First-principles data

Task: estimate the r2SCAN+rVV10 result for the etch step (*Si)3SiCl + HCl(g) → (*Si)2SiCl2 + *SiH (HCl breaking the Si-Si back bond) on Si(111) with one Cl bonded to every outermost Si atom (periodic surface cell, 1.15 nm² in area) (remark: other bonds change too).
Answer: zero-point correction to the activation barrier (from the adsorbed state) -0.04 eV, zero-point correction to the transition-state energy (relative to the separated reactants) -0.02 eV and zero-point correction to the reaction energy (from the separated reactants to the product) 0.07 eV

Q: What does r2SCAN+rVV10 give for the ligand transfer O* + PCl3 → O-PCl2* + Cl*, which hands Cl to a top Si atom (originally bonded to 4 O) on a-SiO2 with 1.4 free OH/nm² (periodic surface cell, 1.45 nm² in area) (remark: one patch of a glass that a learned potential made; the site is in a strained three-membered ring; the surface is metastable, as it has a lower form)?
A: The zero-point correction to the activation barrier (from the adsorbed state) is 0.00 eV, the zero-point correction to the transition-state energy (relative to the separated reactants) is 0.02 eV, the zero-point correction to the adsorption energy before reaction is 0.02 eV and the zero-point correction to the reaction energy (from the separated reactants to the product) is 0.04 eV.

Q: What does r2SCAN+rVV10 give for the etch step (*N)2SiF2 + NH3(g) → (*N)SiF2(NH2) + *NH (NH3 breaking the Si-N back bond; once the site has reacted with 1 HF; the site also has a dative bond to *NH2) on β-Si3N4(0001) with 6.0 NH2 and 6.0 NH per nm² (1.50 nm² cell)?
A: The zero-point correction to the activation barrier (from the adsorbed state) is 0.02 eV, the zero-point correction to the transition-state energy (relative to the separated reactants) is 0.08 eV and the zero-point correction to the adsorption energy before reaction is 0.07 eV.

Q: What does r2SCAN+rVV10 give for the reaction CH3* + H* → CH4(g) (recombinative desorption) at the two atoms of the upper terrace's last dimer (Si-CH3 and Ge-H) on otherwise clean Si(001)-2×1 with rebonded SB steps (4.73 nm² cell) (remark: a structure isn't fully relaxed; the steps were kept buckled, though a level form with spins is lower in some methods)?
A: The zero-point correction to the activation barrier is -0.08 eV.

Task: estimate the r2SCAN+rVV10 result for the reaction SiH2Cl* → SiH2* + Cl* (decomposition of an adsorbed fragment; the group's Cl moves to a surface Si atom that is two bonds from its site, and its Si atom bonds to a surface Si atom that is two bonds from its site) at the two atoms of one dimer (Si-SiH2Cl and Si-Cl) on Si(001)-2×1 surface with a single subsurface C atom beneath the reactive site, otherwise clean (slab model with a 2.36 nm² lateral cell) (remark: other bonds change too).
Answer: zero-point correction to the activation barrier -0.05 eV

Task: estimate the r2SCAN+rVV10 result for the reaction Ga (second layer) + Si (top layer) → Ga (top layer) + Si (second layer) (direct exchange between the top two layers; the two bonded atoms swap places directly, with no adatom or vacancy to help) on clean Si(001)-2×1, strained by +1.5% in its plane (2.44 nm² cell) (remark: a bare dimer is flat rather than buckled in some state; on this stretched face a flat dimer may be lower).
Answer: zero-point correction to the activation barrier -0.04 eV and zero-point correction to the reaction energy 0.01 eV

Task: estimate the r2SCAN+rVV10 result for the reaction AsH3(g) → AsH2* + H* (dissociative adsorption) at the two atoms of one dimer (bare Ge and bare Ge) on clean Ge(001)-(2×1) under −3.0% biaxial strain (slab model with a 2.41 nm² lateral cell).
Answer: zero-point correction to the activation barrier (from the adsorbed state) -0.09 eV, zero-point correction to the transition-state energy (relative to the separated reactants) -0.03 eV, zero-point correction to the adsorption energy before reaction 0.06 eV and zero-point correction to the reaction energy (from the separated reactants to the product) 0.04 eV